Simulation summary

double perovskite Ba2YNbO6 (-4.5% uniaxial strain along [111], other dimensions held) was studied in PBEsol, where its lowest optical phonon frequency at Γ (imaginary shown as negative) equals -132.4 cm⁻¹.

FeCo2PtNi4 (space group P4mm, #99) was studied in EAM (force field), where its lowest optical phonon frequency at Γ (imaginary shown as negative) equals 116.1 cm⁻¹.

ordered In0.5Ga0.5S (space group I222, #23) was studied in PBEsol, where its lowest optical phonon frequency at Γ (imaginary shown as negative) equals -63.83 cm⁻¹.

ordered Cd0.5Zn0.5Se (space group P63mc, #186) was studied in Stillinger-Weber (force field), where its lowest optical phonon frequency at Γ (imaginary shown as negative) equals 43.86 cm⁻¹.